According to DFT (r2SCAN), MnP-type NiSi (space group Pnma) has a phonon-limited resistivity at 300 K of 9.3 μΩ cm. In experiments on NiSi (Pnma), the resistivity is 20.3 μΩ cm (bulk material, depends strongly on preparation).
According to DFT (r2SCAN), AlPtSc (space group Cmcm, no. 63) has a phonon-limited resistivity at 300 K of 28.2 μΩ cm.
According to DFT (r2SCAN), C15 Al<sub>2</sub>Ca (space group Fd-3m, no. 227) has a phonon-limited resistivity at 300 K of 10.1 μΩ cm.
According to DFT (PBEsol), Pd6Zn7 (space group Immm) has a phonon-limited resistivity at 300 K of 5.6 μΩ cm.
According to DFT (r2SCAN), Ir<sub>9</sub>Lu<sub>2</sub>MgSc<sub>6</sub> (space group R-3, no. 148) has a phonon-limited resistivity at 300 K of 3.0 μΩ cm.
At the DFT (r2SCAN) level, B<sub>3</sub>V<sub>2</sub> (space group Cmcm, no. 63) shows a phonon-limited resistivity at 300 K of 13.0 μΩ cm.
According to DFT (PBEsol), B<sub>12</sub>Sc<sub>2</sub>Ti<sub>3</sub>Y (space group P6/mmm, no. 191) has a phonon-limited resistivity at 300 K of 7.6 μΩ cm.
At the DFT (r2SCAN) level, N<sub>2</sub>ScTi (space group R-3m, no. 166) shows a phonon-limited resistivity at 300 K of 15.3 μΩ cm.
At the DFT (r2SCAN) level, B<sub>6</sub>C<sub>2</sub>ScTi<sub>4</sub> (space group R-3m, no. 166) shows a phonon-limited resistivity at 300 K of 10.1 μΩ cm.
At the DFT (r2SCAN) level, As<sub>2</sub>Pd (space group Pnnm, no. 58) shows a phonon-limited resistivity at 300 K of 17.6 μΩ cm.
At the DFT (r2SCAN) level, B<sub>8</sub>Mg<sub>3</sub>Sc (space group P6/mmm, no. 191) shows a phonon-limited resistivity at 300 K of 9.3 μΩ cm.
According to DFT (r2SCAN), Ag<sub>9</sub>C<sub>3</sub>Ti<sub>4</sub> (space group P-3m1, no. 164) has a phonon-limited resistivity at 300 K of 9.2 μΩ cm.